Simulation summary

Formula; Space group; Case; Method; Remark; Result; measured
A15 Nb3Te; -; -; GGA-PBEsol; -; "Hill-averaged Poisson ratio 0.276; longitudinal acoustic velocity (polycrystalline average) 5.726 km s⁻¹; shear sound speed (polycrystalline) 3.184 km s⁻¹; Debye temperature derived from elastic moduli 404.9 K"; -
In2GaN3; #20; substitutional S impurity at the N site (next to 1 Ga and 3 In), 1-in-12 replacement; r²SCAN; -; "a-axis length 4.941 Å; unit cell dimension b 14.64 Å; lattice parameter c 4.912 Å; average bond length at the dopant site (4 nearest neighbors) 2.432 Å; volume change per atom 5.378 %"; -
Ca3YIn12; #123; neutral In-site vacancy (site 2 of 5), supercell of 32 atoms; r²SCAN; -; "average outward relaxation of the first-neighbor shell around the defect -0.081 Å; maximum host-atom displacement 0.318 Å"; -
HfZr12Al3; #123; -; GGA-PBEsol; -; density of electronic states g(E) within roughly 0.4 eV on either side of the Fermi level 1.053 states/eV per atom; -
Nb2Mo2S3Se5; #156; substitutional Cr impurity at the Nb site (site 2 of 2), 1-in-6 replacement; HSE; -; "density of electronic states g(E) within roughly 0.4 eV on either side of the Fermi level 0.163 states/eV per atom; spin polarization around the Fermi energy 9.50 %; total spin magnetic moment of the cell 0.672 Bohr magnetons; maximum atom-resolved spin moment 2.738 Bohr magnetons"; -
antiperovskite tetracobalt nitride; -; substitutional Se impurity at the N site, 1-in-8 replacement; HSE; -; "total spin magnetic moment of the cell 56.37 Bohr magnetons; maximum atom-resolved spin moment 2.199 Bohr magnetons"; -
Mg2HgO3; #12; -; MACE-MPA-0+D3(BJ) (machine-learned potential); -; "isotropic shear modulus μ (Hill approximation) 44.22 GPa; Hill Young's modulus E_H 119.2 GPa; highest zone-center phonon frequency of the computed cell 550.7 cm-1; Hill-averaged Poisson ratio 0.347; longitudinal acoustic velocity (polycrystalline average) 5.081 km s⁻¹; shear sound speed (polycrystalline) 2.456 km s⁻¹"; -
Ba2YS3; #12; (010)-oriented surface, film thickness 6.3 Å; r²SCAN; -; E_vac − E_F 2.43 eV; -
CaPdNi3B; #191; -; r²SCAN; -; density of electronic states g(E) within roughly 0.4 eV on either side of the Fermi level 0.547 states/eV per atom; -
WAl5; #182; substitutional Au impurity at the Al site (site 1 of 3), 1-in-30 replacement; r²SCAN-L; doubtful: it includes the strain energy of another functional's geometry; substitution energy 1.22 eV; -
Ni8CuRhAl10; #139; -; GGA-PBEsol; -; cell volume per atom 12.0 Å³/atom; -
CsGdTe4; #125; -; r²SCAN; -; maximum atom-resolved spin moment 7.096 Bohr magnetons; -
LaTaN2O; #42; -; HSE; -; "calculated largest energy gap near the Fermi level 1.880 eV; calculated highest occupied to lowest unoccupied eigenvalue gap 1.880 eV"; LaTaN2O (phase not stated): optical gap = 2.0 eV (powder, diffuse reflectance onset)
Pd3B; #62; substitutional Pt impurity at the Pd site (13-fold site), 1-in-24 replacement; r²SCAN; -; substitution energy -0.04 eV; -
InGaB2As2P2; #1; -; GGA-PBEsol; -; E_mix (ref. InGaB2As4 and InGaB2P4, both Cm) 14.21 meV per atom; -
In3Ga4AlSb8; Cm; neutral Al-on-Sb antisite (site 7 of 8), 48-atom cell; r²SCAN+rVV10; -; calculated highest occupied to lowest unoccupied eigenvalue gap 0.000 eV; -
BaBi4O6Cl2; #139; neutral O-site vacancy (next to 2 Bi), 26-atom cell, chemical potentials of the pure elements; vdW-DF2; doubtful: it includes the strain energy of another functional's geometry; defect formation energy 2.05 eV; -
Ba2CoB2O6; C2/m; (100) surface, 12.5 Å film; GGA-PBEsol; not the ground state; surface energy 0.65 J/m2; -
PtAl4Ge; #123; -; HISS+SOC; -; density of electronic states g(E) within roughly 0.2 eV on either side of the Fermi level 0.161 states/eV per atom; -
LaGaAl3; #107; -; r²SCAN; -; "a-axis length 4.319 Å; lattice parameter c 11.11 Å; mass per unit volume 4.644 g/cm^3; mean nearest-neighbour distance 2.726 Å; minimum interatomic distance 2.537 Å"; -
Ba3Hf2MoO9; #164; neutral Ba-site vacancy (site 2 of 2), supercell of 30 atoms; BLYP; -; "density of electronic states g(E) within roughly 0.4 eV on either side of the Fermi level 0.264 states/eV per atom; spin polarization around the Fermi energy 27.35 %; total spin magnetic moment of the cell 1.264 Bohr magnetons; maximum atom-resolved spin moment 0.982 Bohr magnetons"; -
BaMg2Ag4; #139; neutral H in an interstitial position, 28-atom cell, chemical potentials of the pure elements; r²SCAN; -; defect formation energy 0.21 eV; -
ZrTi3V8N4; I4mm; -; GGA-PBEsol; -; "density of electronic states g(E) within roughly 0.4 eV on either side of the Fermi level 0.816 states/eV per atom; E_mix (ref. TiV2N and ZrV2N, both P4/nmm) 25.74 meV per atom"; -
CaPt2GaSi; #67; substitutional Fe impurity at the Pt site (5-fold site), 1-in-12 replacement; GGA-PBEsol; -; substitution energy 2.25 eV; -
Mo4S2Se5Te; #156; neutral Mo on the Se site (site 3 of 5), supercell of 36 atoms; DFT-LDA; doubtful: the moment doesn't fit the electron count, so bands are partly filled on this k-mesh; calculated highest occupied to lowest unoccupied eigenvalue gap 0.000 eV; -
La5Ti2O12; C2/m; neutral La vacancy (site 2 of 3), 38-atom cell, from the pure elements; GGA-PBEsol; -; defect formation energy 14.19 eV; -
ScNbCo2Sb2; #31; -; GGA-PBEsol; -; lowest ω_opt(Γ) (< 0 if imaginary) 99.16 cm-1; -
ZnSnSb2; I-42d; Cd substituting for Sn, 1 in 8; rev-vdW-DF2; doubtful: it includes the strain energy of another functional's geometry; substitution energy 0.50 eV; -
MgPt2; #141; neutral Pt-site vacancy (next to 6 Mg and 6 Pt), supercell of 24 atoms; GGA-PBEsol; -; density of electronic states g(E) within roughly 0.4 eV on either side of the Fermi level 0.529 states/eV per atom; -
TiTa2V3C3; #156; -; GGA-PBEsol; -; density of electronic states g(E) within roughly 0.4 eV on either side of the Fermi level 0.658 states/eV per atom; -
ZrTi3B2; #8; -; optB88-vdW; -; "density of electronic states g(E) within roughly 0.4 eV on either side of the Fermi level 0.870 states/eV per atom; E_mix (ref. Zr2B and Ti2B, both C2/m) 39.20 meV per atom"; -
NbMn4P2; P42/mnm; (001) surface, 9.0 Å film; r²SCAN; -; "mean nearest-neighbour distance 2.231 Å; slab thickness d between the centres of the outermost atoms 7.464 Å; minimum interatomic distance 2.024 Å"; -